First-principles data

## ZnSnF4 (C2/c)
r²SCAN results
net magnetic moment: 0.0 μB/atom